First-principles data

- 3rd TS for In-O cleavage with HF2⁻(aq) as the etching species and the InF2(H2O)-OIn(OH)2(H2O) cluster standing in for In2O3, 3 further explicit waters, etchant at 1 mol/L, a path on which the metal first binds the new group; at this point: 2 H transfers: ωB97M-V/SMD//B3LYP-D4 Wiberg bond index of the In–O bond to the leaving group 0.27, IAO atomic charge at the In centre 1.63 e, IAO charge on the leaving O -0.78 e
- the first transition state in the aqueous cleavage of the In-O bond of In(OH)2(H2O)-OIn(OH)2(H2O) (a cluster model of In2O3) by NH2OH (by its O), 3 further explicit waters, etchant at 1 mol/L, a path on which the metal first binds the new group; at this point: In-N forms: ωB97M-V/SMD//B3LYP-D4 Wiberg bond index of the In–O bond to the leaving group 0.37, IAO atomic charge at the In centre 1.56 e, IAO charge on the leaving O -0.90 e, bond order (Wiberg) of the nascent In–N bond 0.10